Calculated properties

Formula  Space group  Functional  Result
C$_{2}$H$_{3}$BF$_{4}$LiN  P2$_{1}$/c  r²SCAN+rVV10  nearest neighbours (C–H) 1.09 Å; nearest neighbours (C–N) 1.15 Å; nearest neighbours (B–F) 1.37 Å; nearest neighbours (Li–F) 1.86 Å
Cu(AsF$_{6}$)F  Imma  DFT-r2SCAN  nearest neighbours (As–F) 1.70 Å; nearest neighbours (Cu–F) 1.84 Å